{"formula": "yttrium aluminum garnet (Y3Al5O12)", "case": "Y-site Pd (Pd_Y)", "xc": "HSE06 hybrid DFT", "remark": "this charge state isn't settled", "nearest-neighbour Pd–O distance, charge state +3 [angstrom]": 1.95, "distance of the Pd atom from the lattice site, charge +3 [angstrom]": 0.53}
{"formula": "rhombohedral BaTiO3", "sg": "R3m", "case": "Ti-site Pd (Pd_Ti)", "xc": "r2SCAN meta-GGA", "nearest-neighbour Pd–O distance, charge state +1 [angstrom]": 2.00, "distance of the Pd atom from the lattice site, charge +1 [angstrom]": 0.12, "nearest-neighbour Pd–O distance, charge state -2 [angstrom]": 2.18, "distance of the Pd atom from the lattice site, charge -2 [angstrom]": 0.11, "nearest-neighbour Pd–O distance, charge state -3 [angstrom]": 2.17, "distance of the Pd atom from the lattice site, charge -3 [angstrom]": 0.07}